Simulation summary

With r2SCAN, we obtain for Al18AsN17 (Fmm2) a net spin moment of 0.00 μB per atom. Calculations on Fe3Zn (Fm-3m) with OFR2 yield a formation energy from the elements of 0.07 eV/atom.